## AsIn3NP (P3m1, No. 156)
revPBE results
density of states within about 0.2 eV of the Fermi level: 0.129 states/eV per atom
shear modulus (Hill average): 25.04 GPa
Young's modulus (Hill average): 65.65 GPa
elastic constant C11: 91.45 GPa
elastic constant C12: 42.06 GPa
elastic constant C13: 34.56 GPa

## HfNb3N4 (R-3m)
vdW-DF-cx results
density of states within about 0.2 eV of the Fermi level: 0.395 states/eV per atom

## SnSbBr (P3m1)
r²SCAN results
remark: doubtful
density of states within about 0.2 eV of the Fermi level: 0.173 states/eV per atom

## CGe4Si3Sn2 (R3m, No. 160), under biaxial strain of +3% in the (0001) plane
GGA-PBEsol results
density of states within about 0.2 eV of the Fermi level: 0.092 states/eV per atom
energy relative to the unstrained cell: 19.14 meV/atom
mean in-plane stress, positive in tension: 4.492 GPa

## samarium sesquioxide (Sm2O3) (P-3m1, No. 164), lattice fixed to that of Nd2O3
LDA results
density of states within about 0.2 eV of the Fermi level: 3.256 states/eV per atom
spin polarisation near the Fermi level: 100 %
largest spin moment on one atom: 5.080 μB

## Ag2Au3Sn (C2/m, No. 12)
GGA-PBE results
remark: doubtful
density of states within about 0.2 eV of the Fermi level: 0.251 states/eV per atom

## AlAu (Fd-3m, No. 227), lattice fixed to that of LiAl
LDA results
density of states within about 0.2 eV of the Fermi level: 0.531 states/eV per atom
mean Fermi velocity: 7.532 10⁵ m/s

## GeSiTi (Fdd2, No. 43), (001) biaxial strain, ε∥ = +1.6%, ε⊥ = 0
GGA-PBE results
density of states within about 0.2 eV of the Fermi level: 0.376 states/eV per atom
energy relative to the unstrained cell: 8.771 meV/atom
mean in-plane stress, positive in tension: 5.532 GPa

## WMo2 (Fmmm)
GGA-PBEsol results
density of states within about 0.2 eV of the Fermi level: 0.569 states/eV per atom
mean Fermi velocity: 7.372 10⁵ m/s

## Al3CoCu3 (R3m, No. 160), under biaxial strain of +1.2% in the (0001) plane
GGA-PBEsol results
density of states within about 0.2 eV of the Fermi level: 0.496 states/eV per atom
spin polarisation near the Fermi level: -13.81 %
largest spin moment on one atom: 0.577 μB
energy relative to the unstrained cell: 2.751 meV/atom
mean in-plane stress, positive in tension: 2.967 GPa

## Ga2H2Pb (P-3m1, No. 164)
GGA-PBEsol results
density of states within about 0.2 eV of the Fermi level: 0.141 states/eV per atom

## Mg3Na2P2S (P4/mmm), -2.4% biaxial strain in the (001) plane
WC results
density of states within about 0.2 eV of the Fermi level: 0.184 states/eV per atom
energy relative to the unstrained cell: 9.245 meV/atom
mean in-plane stress, positive in tension: -3.334 GPa